DFT results

Al4CuCo3 (P3m1) by HSE12 -> electronic DOS in a window of about ±0.2 eV centered on the Fermi energy 0.215 states/eV per atom, spin polarization near the Fermi level 26.93 %, maximum local spin moment 2.159 μ_B
GaZnTiZr (I-4m2) by PBEsol -> electronic DOS in a window of about ±0.2 eV centered on the Fermi energy 0.788 states/eV per atom, avg. Fermi velocity v_F 3.214 10⁵ m/s
Co5Ta (C2/m) by r²SCAN+rVV10 -> electronic DOS in a window of about ±0.2 eV centered on the Fermi energy 0.810 states/eV per atom, spin polarization near the Fermi level -52.01 %, maximum local spin moment 1.762 μ_B
CaNi3Si2 (P6/mmm), +2% biaxial strain in the (10-10) plane, other dimensions held by WC -> electronic DOS in a window of about ±0.2 eV centered on the Fermi energy 0.647 states/eV per atom
Cu3RhNi (Imm2), constrained to the CoNiCu3 lattice by PBEsol -> electronic DOS in a window of about ±0.2 eV centered on the Fermi energy 0.897 states/eV per atom
ZrCoCu4 (F-43m) by r2SCAN -> electronic DOS in a window of about ±0.2 eV centered on the Fermi energy 0.594 states/eV per atom, spin polarization near the Fermi level -27.51 %, maximum local spin moment 1.790 μ_B
HfV3Pb2C2 (P3m1) by PBEsol -> electronic DOS in a window of about ±0.2 eV centered on the Fermi energy 0.613 states/eV per atom
Ta (tantalum) (Fd-3m) by AM05 -> electronic DOS in a window of about ±0.2 eV centered on the Fermi energy 1.045 states/eV per atom